First-principles data

PBEsol run on zinc-blende Ge₀.₅Si₀.₅, temperature: 300 finished: κL along the c axis at 300 K from the phonon BTE with PBEsol = 114.60 W m⁻¹ K⁻¹